La6CO2N3 (C2/m) was studied in r²SCAN, where its mean La Bader volume equals 20.4 Å³, its mean C Bader volume equals 19.4 Å³, its mean O Bader volume equals 15.0 Å³ and its mean N Bader volume equals 16.7 Å³.
tetragonal SrCoIrAs₂ (I4̄m2) was studied in r²SCAN, where its mean Sr Bader volume equals 18.9 Å³, its mean Co Bader volume equals 13.0 Å³, its mean Ir Bader volume equals 21.6 Å³ and its mean As Bader volume equals 22.0 Å³.
Within r²SCAN, triclinic SrCuF₆ (P1̄) is found to have a nearest-neighbour bond length d(Cu–F) of 1.78 angstrom and a nearest-neighbour bond length d(Sr–F) of 2.60 angstrom.
Within r²SCAN, monoclinic ZrTaO₄ (P2₁/c) is found to have a magnetic moment of 0.09 μB per atom.
Within r²SCAN, tetragonal LaMg₂PtAu (I4mm) is found to have a mean La Bader volume of 22.7 Å³, a mean Mg Bader volume of 6.8 Å³, a mean Pt Bader volume of 36.7 Å³ and a mean Au Bader volume of 37.0 Å³.
Within HSE, monoclinic RbBa₂VF₈ (P2/m) is found to have a calculated bandgap of 3.70 eV.
BaIr2In3 (Cmcm) was studied in r²SCAN, where its product of resistivity and electron mean free path along the least favourable axis equals 27.7 ×10⁻¹⁶ Ω m².
Within r²SCAN+U, orthorhombic MnCr₂IrO₈ (Cmmm) is found to have an ε′(633 nm) of 5.3 and an imaginary relative permittivity (2nk) at 633 nm of 6.3.
hexagonal ErRh₃Si₂ (P6/mmm) was studied in r²SCAN, where its ε″ (interband, 3 eV) equals 8.3 and its ε″ (interband, 5 eV) equals 6.8.
Within r²SCAN+rVV10, cubic La₃ScO (Pm3̄m) is found to have a K0 of 60 GPa.
Within r²SCAN, tetragonal Yb₅Ag₃ (I4/mcm) is found to have a product of resistivity and electron mean free path along the least favourable axis of 31.2 ×10⁻¹⁶ Ω m².
monoclinic YIr₆B₅ (C2/m) was studied in r²SCAN, where its ε″ (interband, 3 eV) equals 16 and its ε″ (interband, 5 eV) equals 10.
Within r²SCAN, tetragonal ScMg₄Au₅ (P4/mmm) is found to have an unscreened Drude ħω_p of 6.82 eV, a minimum unscreened plasma energy over polarizations of 6.43 eV, a negative of the ratio of the real to the imaginary part of the permittivity at 633 nm of 1.4, a solar absorptance at zero transmittance of 20 %, a visible light transmission (VLT) through a 10 nm film of 27 % and a width of the photon-energy range with hyperbolic dispersion of 0.00 eV.
Within r²SCAN, tetragonal CuMn₂GeS₄ (I4̄2m) is found to have a volume of 20.7 Å³/atom.
In8Ga (I4/mmm) was studied in r²SCAN, where its R at λ = 450 nm equals 90 %, its R at λ = 550 nm equals 89 %, its R at λ = 633 nm equals 90 % and its R at λ = 650 nm equals 90 %.
Ba5Al5Sb (P-6m2) was studied in r²SCAN, where its electric field gradient Vzz at Sb equals -1.47 ×10²¹ V/m², its EFG asymmetry (Sb) equals 0.00, its modulus of the antimony nuclear quadrupole coupling e²Qq/h equals 19.2 MHz and its highest nuclear quadrupole resonance frequency of antimony equals 5.77 MHz.
HgCdTe2 (P3m1) was studied in r²SCAN+rVV10, where its occupation n_5d per Hg atom equals 10, its centre of gravity of the occupied Hg 5d states with respect to the top of the valence band equals -6.87 eV, its occupation n_4d per Cd atom equals 10, its centre of gravity of the occupied Cd 4d states with respect to the top of the valence band equals -8.58 eV, its occupation n_5s per Te atom equals 1.9 and its centre of gravity of the occupied Te 5s states with respect to the top of the valence band equals -11.14 eV.
Within r²SCAN+rVV10, tetragonal Ag₃AlTe₄ (I4̄2m) is found to have a product of resistivity and electron mean free path along the least favourable axis of 25.4 ×10⁻¹⁶ Ω m².
orthorhombic CaIr₂Ga₃ (Cmcm) was studied in r²SCAN, where its R at λ = 450 nm equals 40 %, its R at λ = 550 nm equals 52 %, its R at λ = 633 nm equals 58 % and its R at λ = 650 nm equals 59 %.
NbV2Se4S2 (P3m1) was studied in r²SCAN+rVV10, where its nearest-neighbour bond length d(Nb–S) equals 2.48 angstrom and its nearest-neighbour bond length d(V–Se) equals 2.49 angstrom.
Within HSE, trigonal K₃AgMn₂Cl₈ (P3̄m1) is found to have a largest sphere-integrated Mn moment magnitude of 4.27 Bohr magnetons.
orthorhombic Sc₆CuAg₅ (Immm) was studied in r²SCAN, where its occupation n_3d per Sc atom equals 1.9, its scandium 3d band centre (filled states only, Fermi level at zero) equals -1.76 eV, its occupation n_3d per Cu atom equals 9.7, its copper 3d band centre (filled states only, Fermi level at zero) equals -3.19 eV, its occupation n_4d per Ag atom equals 9.7 and its silver 4d band centre (filled states only, Fermi level at zero) equals -5.40 eV.
monoclinic Hg₃TaSe₂F₆ (C2/m) was studied in HSE, where its calculated smallest direct band-gap energy Eg,dir equals 0.95 eV and its calculated E_gap with SO coupling equals 0.55 eV.
Sr2Al6O11 (Pnnm) was studied in r²SCAN shifted to the HSE06 gap, where its na(589 nm) equals 1.68, its b-axis refractive index at 589 nm equals 1.69 and its RI at 589 nm (along c) equals 1.68.